Q: What does DFT-PBEsol give for a two-dimensional crystal of Sn3S3Te2Se (remark: doubtful: it includes the strain energy of another functional's geometry)?
A: The enthalpy of mixing from the two-dimensional end members SnSSe and SnSTe of the same structure type is 1.631 meV atom⁻¹.